[revPBE] (100) Ni₂Si surface in Pnma, No. 62, 7.4 Å film: workfunction = 4.36 eV [experimental value: Ni2Si (Pnma): work function 4.94 eV]
[PBE] (0001) hexagonal close-packed Ni surface, 6.1 Å film: workfunction = 5.08 eV [experimental value: Ni (phase not stated): work function 5.15 eV (thermionic)]
[revPBE] HfTeS, sheet: workfunction = 4.81 eV
[PBE] AuCuSn2 in Imm2, (010) surface, 15.7 Å film: workfunction = 4.52 eV
[PBE+D3(BJ)] HfTiS₂Se₂ in Pm, No. 6, 2D sheet, 3 layers: workfunction = 5.44 eV
[PBEsol] (112̄0) Ba₂N surface in R3̄m, No. 166, 3.9 Å film: workfunction = 1.76 eV
[PBEsol] (110) W₆Mo surface in C2/m, No. 12, 13.0 Å film: workfunction = 4.64 eV
[PBE] HfTa2C3 in P-3m1, (10-10) surface, 5.5 Å film: workfunction = 4.53 eV